First-principles data

rev-vdW-DF2//r2SCAN+rVV10 predicts that the reaction O-H* + HfCl4 → O-HfCl3* + HCl at a full inhibitor layer of pinacolborane (bound by HBpin + H* → BC6H12O2* + H2; 3.3 per nm²), less one molecule per cell, on a-HfO2 (6.7 OH/nm²) (1.19 nm² supercell) (remark: not checked against measurements; one patch of a glass that a learned potential made) has an energy change of reaction from isolated reactants to adsorbed products of -0.61 eV and an energy of the separated products relative to the separated reactants of -0.34 eV.
transition-state theory on rev-vdW-DF2//r2SCAN+rVV10 gives the reaction [CH3O3S]* + Ru(tmm)(CO)3 → [CH3O3S]Ru(tmm)(CO)2* + CO (Ru(tmm)(CO)3 = tricarbonyl(trimethylenemethane)ruthenium) at a full inhibitor layer of methanesulfonic acid (bound by MeSO3H → CH3SO3* + ½ H2; 5.4 per nm²), less one molecule per cell, on clean (111) facet of Cu (at a gas pressure of 10 Pa, in a 1.48 nm² simulation cell) (remark: not checked against measurements; the reference layer relaxed to a lower form; with estimated vibrations) a log10 of the net turnover frequency in s⁻¹ at 150 °C, neglecting competing reactions of -17.1, a log10 of the net turnover frequency in s⁻¹ at 250 °C, neglecting competing reactions of -14.0 and a log10 of the net turnover frequency in s⁻¹ at 350 °C, neglecting competing reactions of -11.9.
r2SCAN+rVV10 gives the reaction [C6H17N2Si]* + HfCp2Me2 → Me* + [C6H17N2Si]Hf(C5H5)2Me* (HfCp2Me2 = bis(cyclopentadienyl)dimethylhafnium) at a full inhibitor layer of bis(dimethylamino)dimethylsilane (bound by SiMe2(NMe2)2 → SiC6H17N2* + ½ H2; 1.9 per nm²) on clean (0001) facet of Ru (1.57 nm² supercell) (remark: not checked against measurements; an unconfirmed saddle) an energy of the transition state with respect to the separated reactants of 1.69 eV and an activation energy from the adsorbed state of 2.38 eV.
transition-state theory on r2SCAN+rVV10 predicts that the reaction Ru(cymene)(chd) → Ru(chd)* + cymene* (Ru(cymene)(chd) = (1,3-cyclohexadiene)(p-cymene)ruthenium) at a full inhibitor layer of bis(dimethylamino)dimethylsilane (bound by SiMe2(NMe2)2 → SiC4H12N* + C2H6N*; 1.1 per nm²) on clean TiN(100) (at a gas pressure of 10 Pa, in a 1.78 nm² simulation cell) (remark: not checked against measurements; from a constrained structure, not a true saddle; its electronic state is in doubt; with estimated vibrations) has a log10 of the attempt frequency for reaction from the adsorbed state in s⁻¹ at 250 °C of 12.6 and a log10 k_fwd (k_fwd in s⁻¹, adsorbed reactant) at 250 °C of -35.3.
r2SCAN+rVV10 predicts that the reaction MoCl5 → MoCl4* + Cl* at a full inhibitor layer of (3-aminopropyl)triethoxysilane (bound by APTES → SiC7H18NO2* + C2H5O*; 1.3 per nm²) on clean (110) facet of W (1.48 nm² supercell) (remark: not checked against measurements; other bonds change too; the reference layer relaxed to a lower form) has an energy change of reaction from isolated reactants to adsorbed products of -4.90 eV.
transition-state theory on optB88-vdW//r2SCAN+rVV10 gives the reaction O-H* + Si(OH)(OtBu)3 → O-Si(OH)(OtBu)2* + tBuOH (Si(OH)(OtBu)3 = tris(tert-butoxy)(hydroxy)silane) at a full inhibitor layer of (dimethylamino)trimethylsilane (bound by SiMe3(NMe2) + H* → SiC3H9* + C2H7N; 0.7 per nm²) on methylated amorphous SiO2 as a model for SiOCH, with 2.8 Si–CH3 nm⁻² and 1.4 OH nm⁻² (at a gas pressure of 10 Pa, in a 1.45 nm² simulation cell) (remark: not checked against measurements; one patch of a glass that a learned potential made; the slab may have a lower form; with estimated vibrations) a log10 k_fwd (k_fwd in s⁻¹, adsorbed reactant) at 250 °C of -7.5.
transition-state theory on optB88-vdW//r2SCAN+rVV10 gives the reaction MoF6 → MoF5* + F* on (2×1)-O/Mo(110) with 1/2 ML of O at 3-fold sites (at a gas pressure of 10 Pa, in a 1.12 nm² simulation cell) (remark: r2SCAN+rVV10 missed its lab check on sticking probabilities; from a constrained structure, not a true saddle; includes a rearrangement of the surface; its electronic state is in doubt; the product can fall back, so it assumes a further step that takes 1 s; with estimated vibrations) a log10 of the net turnover frequency in s⁻¹ at 150 °C, neglecting competing reactions of 3.9, a log10 of the net turnover frequency in s⁻¹ at 250 °C, neglecting competing reactions of 3.3, a log10 of the net turnover frequency in s⁻¹ at 350 °C, neglecting competing reactions of 2.9 and a log10 of the net turnover frequency in s⁻¹ at 450 °C, neglecting competing reactions of 1.9.